Simulation summary

Task: estimate the DFT (r2SCAN) result for a random alloy of Sc0.25Zr0.75Ir3B4 in P63/m.
Answer: energy of formation -0.59 eV per atom